gaseous CoCp(CO)(SMe2), name: carbonyl(cyclopentadienyl)(dimethyl sulfide)cobalt
functional: binary-encounter-Bethe (BEB) theory on Hartree-Fock orbitals with an ωB97M-V threshold
remark: not checked against measurements; its ionization threshold is unsure; a ground state's spin is unsure
electron collisional ionisation rate coefficient in a Maxwellian plasma with kT_e = 2 eV: 1.5e-15 m³/s
electron collisional ionisation rate coefficient in a Maxwellian plasma with kT_e = 3 eV: 7.2e-15 m³/s
electron collisional ionisation rate coefficient in a Maxwellian plasma with kT_e = 5 eV: 3.5e-14 m³/s
electron collisional ionisation rate coefficient in a Maxwellian plasma with kT_e = 10 eV: 1.7e-13 m³/s

gaseous SnF2(NH2)2, name: diamidodifluorotin
functional: binary-encounter-Bethe (BEB) theory on G0W0 levels//ωB97X-D3(BJ)
remark: not checked against measurements
electron collisional ionisation rate coefficient in a Maxwellian plasma with kT_e = 2 eV: 1.3e-16 m³/s
electron collisional ionisation rate coefficient in a Maxwellian plasma with kT_e = 3 eV: 1.3e-15 m³/s
electron collisional ionisation rate coefficient in a Maxwellian plasma with kT_e = 5 eV: 1e-14 m³/s
electron collisional ionisation rate coefficient in a Maxwellian plasma with kT_e = 10 eV: 6.1e-14 m³/s

gaseous Cr(CO)4, name: tetracarbonylchromium
functional: binary-encounter-Bethe (BEB) theory on G0W0 levels//ωB97X-D3(BJ)
remark: not checked against measurements
electron collisional ionisation rate coefficient in a Maxwellian plasma with kT_e = 2 eV: 6.7e-16 m³/s
electron collisional ionisation rate coefficient in a Maxwellian plasma with kT_e = 3 eV: 3.9e-15 m³/s
electron collisional ionisation rate coefficient in a Maxwellian plasma with kT_e = 5 eV: 2.1e-14 m³/s
electron collisional ionisation rate coefficient in a Maxwellian plasma with kT_e = 10 eV: 1e-13 m³/s

gaseous WCl5(NCMe), name: (acetonitrile)pentachlorotungsten
functional: binary-encounter-Bethe (BEB) theory on G0W0 levels//ωB97X-D3(BJ)
remark: not checked against measurements
electron collisional ionisation rate coefficient in a Maxwellian plasma with kT_e = 2 eV: 8.5e-16 m³/s
electron collisional ionisation rate coefficient in a Maxwellian plasma with kT_e = 3 eV: 6.9e-15 m³/s
electron collisional ionisation rate coefficient in a Maxwellian plasma with kT_e = 5 eV: 4.4e-14 m³/s
electron collisional ionisation rate coefficient in a Maxwellian plasma with kT_e = 10 eV: 2.2e-13 m³/s

gaseous SnH3(NiPr2), name: (diisopropylamido)trihydridotin
functional: binary-encounter-Bethe (BEB) theory on G0W0 levels//ωB97X-D3(BJ)
remark: not checked against measurements
electron collisional ionisation rate coefficient in a Maxwellian plasma with kT_e = 2 eV: 7.4e-16 m³/s
electron collisional ionisation rate coefficient in a Maxwellian plasma with kT_e = 3 eV: 5.6e-15 m³/s
electron collisional ionisation rate coefficient in a Maxwellian plasma with kT_e = 5 eV: 3.5e-14 m³/s
electron collisional ionisation rate coefficient in a Maxwellian plasma with kT_e = 10 eV: 1.8e-13 m³/s

gaseous Ni(C2H4)(CO)2, name: dicarbonyl(ethylene)nickel
functional: binary-encounter-Bethe (BEB) theory on Hartree-Fock orbitals with an ωB97M-V threshold
remark: not checked against measurements; its ionization threshold is unsure
electron collisional ionisation rate coefficient in a Maxwellian plasma with kT_e = 2 eV: 3.3e-16 m³/s

gaseous ReO2Cl2, name: dichlorodioxorhenium
functional: binary-encounter-Bethe (BEB) theory on G0W0 levels//ωB97X-D3(BJ)
remark: not checked against measurements
electron collisional ionisation rate coefficient in a Maxwellian plasma with kT_e = 2 eV: 2e-16 m³/s
electron collisional ionisation rate coefficient in a Maxwellian plasma with kT_e = 3 eV: 1.9e-15 m³/s
electron collisional ionisation rate coefficient in a Maxwellian plasma with kT_e = 5 eV: 1.5e-14 m³/s
electron collisional ionisation rate coefficient in a Maxwellian plasma with kT_e = 10 eV: 8.6e-14 m³/s

gaseous Hf(NMe2)3(OH), name: tris(dimethylamido)(hydroxo)hafnium
functional: binary-encounter-Bethe (BEB) theory on G0W0 levels//ωB97X-D3(BJ)
remark: not checked against measurements
electron collisional ionisation rate coefficient in a Maxwellian plasma with kT_e = 2 eV: 1.4e-15 m³/s
electron collisional ionisation rate coefficient in a Maxwellian plasma with kT_e = 3 eV: 9e-15 m³/s
electron collisional ionisation rate coefficient in a Maxwellian plasma with kT_e = 5 eV: 5.1e-14 m³/s
electron collisional ionisation rate coefficient in a Maxwellian plasma with kT_e = 10 eV: 2.4e-13 m³/s

gaseous BaF2, name: barium difluoride
functional: binary-encounter-Bethe (BEB) theory on G0W0 levels//ωB97X-D3(BJ)
remark: not checked against measurements; too low, as an outer core shell is left out
electron collisional ionisation rate coefficient in a Maxwellian plasma with kT_e = 2 eV: 1.3e-16 m³/s
electron collisional ionisation rate coefficient in a Maxwellian plasma with kT_e = 3 eV: 1.2e-15 m³/s
electron collisional ionisation rate coefficient in a Maxwellian plasma with kT_e = 5 eV: 8.4e-15 m³/s
electron collisional ionisation rate coefficient in a Maxwellian plasma with kT_e = 10 eV: 4.3e-14 m³/s

gaseous MoCl5(AsH3), name: (arsine)pentachloromolybdenum
functional: binary-encounter-Bethe (BEB) theory on G0W0 levels//ωB97X-D3(BJ)
remark: not checked against measurements
electron collisional ionisation rate coefficient in a Maxwellian plasma with kT_e = 2 eV: 7e-16 m³/s
electron collisional ionisation rate coefficient in a Maxwellian plasma with kT_e = 3 eV: 6.2e-15 m³/s
electron collisional ionisation rate coefficient in a Maxwellian plasma with kT_e = 5 eV: 4.1e-14 m³/s
electron collisional ionisation rate coefficient in a Maxwellian plasma with kT_e = 10 eV: 2.1e-13 m³/s

gaseous SiH2ClI, name: chloroiodosilane
functional: binary-encounter-Bethe (BEB) theory on G0W0 levels//ωB97X-D3(BJ)
remark: not checked against measurements
electron collisional ionisation rate coefficient in a Maxwellian plasma with kT_e = 2 eV: 4e-16 m³/s
electron collisional ionisation rate coefficient in a Maxwellian plasma with kT_e = 3 eV: 3.3e-15 m³/s
electron collisional ionisation rate coefficient in a Maxwellian plasma with kT_e = 5 eV: 2.1e-14 m³/s
electron collisional ionisation rate coefficient in a Maxwellian plasma with kT_e = 10 eV: 1e-13 m³/s

gaseous Rh(C4H6), name: (butadiene)rhodium
functional: binary-encounter-Bethe (BEB) theory on G0W0 levels//ωB97X-D3(BJ)
remark: not checked against measurements
electron collisional ionisation rate coefficient in a Maxwellian plasma with kT_e = 2 eV: 2e-15 m³/s
electron collisional ionisation rate coefficient in a Maxwellian plasma with kT_e = 3 eV: 9.8e-15 m³/s
electron collisional ionisation rate coefficient in a Maxwellian plasma with kT_e = 5 eV: 4.3e-14 m³/s
electron collisional ionisation rate coefficient in a Maxwellian plasma with kT_e = 10 eV: 1.7e-13 m³/s

gaseous norbornadiene, name: bicyclo[2.2.1]hepta-2,5-diene
functional: binary-encounter-Bethe (BEB) theory on G0W0 levels//ωB97X-D3(BJ)
remark: not checked against measurements
electron collisional ionisation rate coefficient in a Maxwellian plasma with kT_e = 2 eV: 5.5e-16 m³/s
electron collisional ionisation rate coefficient in a Maxwellian plasma with kT_e = 3 eV: 4e-15 m³/s
electron collisional ionisation rate coefficient in a Maxwellian plasma with kT_e = 5 eV: 2.5e-14 m³/s
electron collisional ionisation rate coefficient in a Maxwellian plasma with kT_e = 10 eV: 1.2e-13 m³/s

gaseous Co(C2Me2)(CO)2(NO), name: (2-butyne)dicarbonyl(nitrosyl)cobalt
functional: binary-encounter-Bethe (BEB) theory on Hartree-Fock orbitals with an ωB97M-V threshold
remark: not checked against measurements; its ionization threshold is unsure; spin-contaminated
electron collisional ionisation rate coefficient in a Maxwellian plasma with kT_e = 2 eV: 6.2e-16 m³/s
electron collisional ionisation rate coefficient in a Maxwellian plasma with kT_e = 3 eV: 3.7e-15 m³/s
electron collisional ionisation rate coefficient in a Maxwellian plasma with kT_e = 5 eV: 2.1e-14 m³/s
electron collisional ionisation rate coefficient in a Maxwellian plasma with kT_e = 10 eV: 1.1e-13 m³/s

gaseous AlBr3(PMe3), name: tribromo(trimethylphosphine)aluminium
functional: binary-encounter-Bethe (BEB) theory on G0W0 levels//ωB97X-D3(BJ)
remark: not checked against measurements
electron collisional ionisation rate coefficient in a Maxwellian plasma with kT_e = 2 eV: 9.7e-16 m³/s
electron collisional ionisation rate coefficient in a Maxwellian plasma with kT_e = 3 eV: 7.7e-15 m³/s
electron collisional ionisation rate coefficient in a Maxwellian plasma with kT_e = 5 eV: 4.8e-14 m³/s
electron collisional ionisation rate coefficient in a Maxwellian plasma with kT_e = 10 eV: 2.3e-13 m³/s

gaseous (CF3CO)2O, name: trifluoroacetic anhydride
functional: binary-encounter-Bethe (BEB) theory on G0W0 levels//ωB97X-D3(BJ)
remark: not checked against measurements
electron collisional ionisation rate coefficient in a Maxwellian plasma with kT_e = 2 eV: 4.7e-17 m³/s
electron collisional ionisation rate coefficient in a Maxwellian plasma with kT_e = 3 eV: 7.1e-16 m³/s
electron collisional ionisation rate coefficient in a Maxwellian plasma with kT_e = 5 eV: 7.9e-15 m³/s
electron collisional ionisation rate coefficient in a Maxwellian plasma with kT_e = 10 eV: 6.5e-14 m³/s

gaseous CH2(SiH3)2, name: 1,3-disilapropane
functional: binary-encounter-Bethe (BEB) theory on G0W0 levels//ωB97X-D3(BJ)
remark: not checked against measurements
electron collisional ionisation rate coefficient in a Maxwellian plasma with kT_e = 2 eV: 2.1e-16 m³/s
electron collisional ionisation rate coefficient in a Maxwellian plasma with kT_e = 3 eV: 2.2e-15 m³/s
electron collisional ionisation rate coefficient in a Maxwellian plasma with kT_e = 5 eV: 1.6e-14 m³/s
electron collisional ionisation rate coefficient in a Maxwellian plasma with kT_e = 10 eV: 8.8e-14 m³/s

gaseous WO2(NMe2)2, name: bis(dimethylamido)dioxotungsten
functional: binary-encounter-Bethe (BEB) theory on G0W0 levels//ωB97X-D3(BJ)
remark: not checked against measurements
electron collisional ionisation rate coefficient in a Maxwellian plasma with kT_e = 2 eV: 5.7e-16 m³/s
electron collisional ionisation rate coefficient in a Maxwellian plasma with kT_e = 3 eV: 4.6e-15 m³/s
electron collisional ionisation rate coefficient in a Maxwellian plasma with kT_e = 5 eV: 3e-14 m³/s
electron collisional ionisation rate coefficient in a Maxwellian plasma with kT_e = 10 eV: 1.6e-13 m³/s

gaseous acnac, name: the neutral radical of the 4-methylamino-3-penten-2-onato ligand
functional: binary-encounter-Bethe (BEB) theory on G0W0 levels//ωB97X-D3(BJ)
remark: not checked against measurements
electron collisional ionisation rate coefficient in a Maxwellian plasma with kT_e = 2 eV: 4e-16 m³/s
electron collisional ionisation rate coefficient in a Maxwellian plasma with kT_e = 3 eV: 3.3e-15 m³/s
electron collisional ionisation rate coefficient in a Maxwellian plasma with kT_e = 5 eV: 2.2e-14 m³/s
electron collisional ionisation rate coefficient in a Maxwellian plasma with kT_e = 10 eV: 1.2e-13 m³/s

gaseous ZrH(vinyl)3, name: hydridotrivinylzirconium
functional: binary-encounter-Bethe (BEB) theory on Hartree-Fock orbitals with an ωB97M-V threshold
remark: not checked against measurements
electron collisional ionisation rate coefficient in a Maxwellian plasma with kT_e = 2 eV: 7e-16 m³/s
electron collisional ionisation rate coefficient in a Maxwellian plasma with kT_e = 3 eV: 5.2e-15 m³/s
electron collisional ionisation rate coefficient in a Maxwellian plasma with kT_e = 5 eV: 3.1e-14 m³/s
electron collisional ionisation rate coefficient in a Maxwellian plasma with kT_e = 10 eV: 1.5e-13 m³/s

gaseous SeH(NMe2), name: (dimethylamido)hydridoselenium
functional: binary-encounter-Bethe (BEB) theory on Hartree-Fock orbitals with an ωB97M-V threshold
remark: not checked against measurements
electron collisional ionisation rate coefficient in a Maxwellian plasma with kT_e = 2 eV: 5.1e-16 m³/s

gaseous WO2(OiPr)2, name: diisopropoxodioxotungsten
functional: binary-encounter-Bethe (BEB) theory on G0W0 levels//ωB97X-D3(BJ)
remark: not checked against measurements
electron collisional ionisation rate coefficient in a Maxwellian plasma with kT_e = 2 eV: 3.7e-16 m³/s
electron collisional ionisation rate coefficient in a Maxwellian plasma with kT_e = 3 eV: 3.8e-15 m³/s
electron collisional ionisation rate coefficient in a Maxwellian plasma with kT_e = 5 eV: 2.9e-14 m³/s
electron collisional ionisation rate coefficient in a Maxwellian plasma with kT_e = 10 eV: 1.7e-13 m³/s

gaseous NbF4(NCO), name: tetrafluoro(isocyanato)niobium
functional: binary-encounter-Bethe (BEB) theory on G0W0 levels//ωB97X-D3(BJ)
remark: not checked against measurements
electron collisional ionisation rate coefficient in a Maxwellian plasma with kT_e = 2 eV: 5.4e-17 m³/s
electron collisional ionisation rate coefficient in a Maxwellian plasma with kT_e = 3 eV: 7.7e-16 m³/s
electron collisional ionisation rate coefficient in a Maxwellian plasma with kT_e = 5 eV: 7.8e-15 m³/s
electron collisional ionisation rate coefficient in a Maxwellian plasma with kT_e = 10 eV: 5.8e-14 m³/s

gaseous TeO2(OH)2, name: dihydroxodioxotellurium
functional: binary-encounter-Bethe (BEB) theory on G0W0 levels//ωB97X-D3(BJ)
remark: not checked against measurements
electron collisional ionisation rate coefficient in a Maxwellian plasma with kT_e = 2 eV: 1e-16 m³/s
electron collisional ionisation rate coefficient in a Maxwellian plasma with kT_e = 3 eV: 1.2e-15 m³/s
electron collisional ionisation rate coefficient in a Maxwellian plasma with kT_e = 5 eV: 9.6e-15 m³/s
electron collisional ionisation rate coefficient in a Maxwellian plasma with kT_e = 10 eV: 6e-14 m³/s

gaseous NbO(OH)(OiPr)2, name: hydroxodiisopropoxooxoniobium
functional: binary-encounter-Bethe (BEB) theory on G0W0 levels//ωB97X-D3(BJ)
remark: not checked against measurements
electron collisional ionisation rate coefficient in a Maxwellian plasma with kT_e = 2 eV: 4.4e-16 m³/s
electron collisional ionisation rate coefficient in a Maxwellian plasma with kT_e = 3 eV: 4.3e-15 m³/s
electron collisional ionisation rate coefficient in a Maxwellian plasma with kT_e = 5 eV: 3.2e-14 m³/s
electron collisional ionisation rate coefficient in a Maxwellian plasma with kT_e = 10 eV: 1.8e-13 m³/s

gaseous Rh(hfac)(C2H4), name: (ethylene)(hexafluoroacetylacetonato)rhodium
functional: binary-encounter-Bethe (BEB) theory on G0W0 levels//ωB97X-D3(BJ)
remark: not checked against measurements
electron collisional ionisation rate coefficient in a Maxwellian plasma with kT_e = 2 eV: 8.7e-16 m³/s
electron collisional ionisation rate coefficient in a Maxwellian plasma with kT_e = 3 eV: 5.9e-15 m³/s
electron collisional ionisation rate coefficient in a Maxwellian plasma with kT_e = 5 eV: 3.5e-14 m³/s
electron collisional ionisation rate coefficient in a Maxwellian plasma with kT_e = 10 eV: 1.8e-13 m³/s

gaseous V(vinyl)4, name: tetravinylvanadium
functional: binary-encounter-Bethe (BEB) theory on Hartree-Fock orbitals with an ωB97M-V threshold
remark: not checked against measurements
electron collisional ionisation rate coefficient in a Maxwellian plasma with kT_e = 2 eV: 7.6e-16 m³/s
electron collisional ionisation rate coefficient in a Maxwellian plasma with kT_e = 3 eV: 5.6e-15 m³/s
electron collisional ionisation rate coefficient in a Maxwellian plasma with kT_e = 5 eV: 3.4e-14 m³/s
electron collisional ionisation rate coefficient in a Maxwellian plasma with kT_e = 10 eV: 1.7e-13 m³/s

gaseous MgCl(NEt2), name: chloro(diethylamido)magnesium
functional: binary-encounter-Bethe (BEB) theory on G0W0 levels//ωB97X-D3(BJ)
remark: not checked against measurements
electron collisional ionisation rate coefficient in a Maxwellian plasma with kT_e = 2 eV: 7.1e-16 m³/s
electron collisional ionisation rate coefficient in a Maxwellian plasma with kT_e = 3 eV: 5e-15 m³/s
electron collisional ionisation rate coefficient in a Maxwellian plasma with kT_e = 5 eV: 3e-14 m³/s
electron collisional ionisation rate coefficient in a Maxwellian plasma with kT_e = 10 eV: 1.5e-13 m³/s

gaseous Rh(CO)(PMe3), name: carbonyl(trimethylphosphine)rhodium
functional: binary-encounter-Bethe (BEB) theory on G0W0 levels//ωB97X-D3(BJ)
remark: not checked against measurements
electron collisional ionisation rate coefficient in a Maxwellian plasma with kT_e = 2 eV: 1.8e-15 m³/s
electron collisional ionisation rate coefficient in a Maxwellian plasma with kT_e = 3 eV: 9.7e-15 m³/s
electron collisional ionisation rate coefficient in a Maxwellian plasma with kT_e = 5 eV: 4.6e-14 m³/s
electron collisional ionisation rate coefficient in a Maxwellian plasma with kT_e = 10 eV: 2e-13 m³/s

gaseous Re(O)H, name: hydridooxorhenium
functional: binary-encounter-Bethe (BEB) theory on G0W0 levels//ωB97X-D3(BJ)
remark: not checked against measurements; a ground state's spin is unsure
electron collisional ionisation rate coefficient in a Maxwellian plasma with kT_e = 2 eV: 4.7e-16 m³/s
electron collisional ionisation rate coefficient in a Maxwellian plasma with kT_e = 3 eV: 3e-15 m³/s
electron collisional ionisation rate coefficient in a Maxwellian plasma with kT_e = 5 eV: 1.5e-14 m³/s
electron collisional ionisation rate coefficient in a Maxwellian plasma with kT_e = 10 eV: 6.6e-14 m³/s

gaseous FeH2(CO), name: carbonyldihydridoiron
functional: binary-encounter-Bethe (BEB) theory on G0W0 levels//ωB97X-D3(BJ)
remark: not checked against measurements; a ground state's spin is unsure
electron collisional ionisation rate coefficient in a Maxwellian plasma with kT_e = 2 eV: 2.7e-16 m³/s
electron collisional ionisation rate coefficient in a Maxwellian plasma with kT_e = 3 eV: 1.9e-15 m³/s
electron collisional ionisation rate coefficient in a Maxwellian plasma with kT_e = 5 eV: 1.1e-14 m³/s
electron collisional ionisation rate coefficient in a Maxwellian plasma with kT_e = 10 eV: 5.3e-14 m³/s

gaseous SnH2Cl2, name: dichlorodihydridotin
functional: binary-encounter-Bethe (BEB) theory on G0W0 levels//ωB97X-D3(BJ)
remark: not checked against measurements
electron collisional ionisation rate coefficient in a Maxwellian plasma with kT_e = 2 eV: 2.1e-16 m³/s
electron collisional ionisation rate coefficient in a Maxwellian plasma with kT_e = 3 eV: 2.1e-15 m³/s
electron collisional ionisation rate coefficient in a Maxwellian plasma with kT_e = 5 eV: 1.6e-14 m³/s
electron collisional ionisation rate coefficient in a Maxwellian plasma with kT_e = 10 eV: 8.4e-14 m³/s